DFT results

WMoSe<sub>2</sub>Te<sub>2</sub> (P-6m2), +0.75% uniaxial strain along [1-100] by rVV10 (remark: doubtful) => direction-averaged hole mass m<sub>h</sub> (harmonic mean) 0.997 m₀
CsPbClBr<sub>2</sub> (P4/mmm) by PBE+D3 => direction-averaged hole mass m<sub>h</sub> (harmonic mean) 0.172 m₀, shear modulus (VRH average) 11.14 GPa, VRH-averaged elastic modulus E 29.18 GPa, elastic stiffness coefficient c<sub>11</sub> 57.72 GPa, elastic stiffness coefficient c<sub>12</sub> 7.13 GPa